[DFT-PBEsol] CaHRhZn (P-6m2, no. 187): phonon-limited resistivity at 300 K along the best direction = 7.54 μΩ cm, ratio of the highest to the lowest resistivity by direction = 1.01, phonon-limited resistivity at 77 K by Ziman's formula = 1.12 μΩ cm, rise of the phonon-limited resistivity with temperature at 300 K = 0.43 % per K, Drude lifetime of the electrons at 300 K = 23.5 fs, plasma energy in PBEsol = 5.23 eV
[DFT (r2SCAN)] HfSiTe (P4/nmm): phonon-limited resistivity at 300 K along the best direction = 10.96 μΩ cm, ratio of the highest to the lowest resistivity by direction = 18.36, phonon-limited resistivity at 77 K by Ziman's formula in r2SCAN = 1.82 μΩ cm, rise of the phonon-limited resistivity with temperature at 300 K in r2SCAN = 0.396 % per K, Drude lifetime of the electrons at 300 K in r2SCAN = 22.4 fs, plasma energy in r2SCAN = 3.70 eV
[DFT (r2SCAN)] InNi2Sb (P-6m2, no. 187): phonon-limited resistivity at 300 K along the best direction = 5.78 μΩ cm, ratio of the highest to the lowest resistivity by direction = 3.32, phonon-limited resistivity at 77 K by Ziman's formula in r2SCAN = 1.31 μΩ cm, rise of the phonon-limited resistivity with temperature at 300 K in r2SCAN = 0.355 % per K, Drude lifetime of the electrons at 300 K in r2SCAN = 15.9 fs, plasma energy in r2SCAN = 6.39 eV
[DFT (r2SCAN)] CeRhPN (P4/nmm): phonon-limited resistivity at 300 K along the best direction = 31.84 μΩ cm, ratio of the highest to the lowest resistivity by direction = 19.84, phonon-limited resistivity at 77 K by Ziman's formula in r2SCAN = 5.61 μΩ cm, rise of the phonon-limited resistivity with temperature at 300 K in r2SCAN = 0.391 % per K, Drude lifetime of the electrons at 300 K in r2SCAN = 17.1 fs, plasma energy in r2SCAN = 2.48 eV
[DFT (r2SCAN)] AlKSn (P4/nmm, no. 129): phonon-limited resistivity at 300 K along the best direction = 39.95 μΩ cm, ratio of the highest to the lowest resistivity by direction = 265.46, phonon-limited resistivity at 77 K by Ziman's formula in r2SCAN = 11.92 μΩ cm, rise of the phonon-limited resistivity with temperature at 300 K in r2SCAN = 0.351 % per K, Drude lifetime of the electrons at 300 K in r2SCAN = 10.5 fs, plasma energy in r2SCAN = 2.78 eV
[DFT-PBEsol] Li2MgPb (Fm-3m, no. 225): phonon-limited resistivity at 300 K along the best direction = 18.16 μΩ cm, ratio of the highest to the lowest resistivity by direction = 1.00, phonon-limited resistivity at 77 K by Ziman's formula = 3.51 μΩ cm, rise of the phonon-limited resistivity with temperature at 300 K = 0.36 % per K, Drude lifetime of the electrons at 300 K = 10.6 fs, plasma energy in PBEsol = 5.05 eV
[DFT (r2SCAN)] BaPtSb (P-6m2, no. 187): phonon-limited resistivity at 300 K along the best direction = 30.21 μΩ cm, ratio of the highest to the lowest resistivity by direction = 11.88, phonon-limited resistivity at 77 K by Ziman's formula in r2SCAN = 9.79 μΩ cm, rise of the phonon-limited resistivity with temperature at 300 K in r2SCAN = 0.34 % per K, Drude lifetime of the electrons at 300 K in r2SCAN = 6.1 fs, plasma energy in r2SCAN = 4.30 eV
[DFT-PBEsol] HfAu (P4/nmm): phonon-limited resistivity at 300 K along the best direction = 13.24 μΩ cm, ratio of the highest to the lowest resistivity by direction = 1.68, phonon-limited resistivity at 77 K by Ziman's formula = 2.95 μΩ cm, rise of the phonon-limited resistivity with temperature at 300 K = 0.35 % per K, Drude lifetime of the electrons at 300 K = 15.8 fs, plasma energy in PBEsol = 4.49 eV